Simulation summary

With DLPNO-CCSD(T)/CBS//B3LYP-D4 plus ωB97M-V/SMD solvation, we obtain for the aqueous cleavage of the Si-O bond of Si(OH)2F-OSiH3 (a cluster model of SiO2) by H3PO4 (3 further explicit waters, etchant at 1 mol/L, associative path) (remark: this method missed its lab check) a Gibbs energy of the intermediate relative to the separated reactants (adduct, 25 °C) of 38.4 kJ/mol.
With ωB97M-V/C-PCM//B3LYP-D4, we obtain for the aqueous cleavage of the Si-O bond of Si(OH)3-OAl(OH)3⁻ (a cluster model of a silicate of Al) by acid hydrolysis with H3O⁺ (microsolvated by 3 extra waters, 1 mol/L etchant, associative route) (remark: this method missed its lab check; includes the metal's uptake of water; the metal may hold too few waters; forms with a further bridge, which can be much lower, were left out) a Gibbs energy of the intermediate relative to the separated reactants (adduct, 25 °C) of 27.7 kJ/mol, a Gibbs energy of the second transition state relative to the separated reactants (Si-O breaks and 2 H transfers, 25 °C) of 50.0 kJ/mol and a Gibbs energy of the product complex relative to the separated reactants (25 °C) of -12.3 kJ/mol.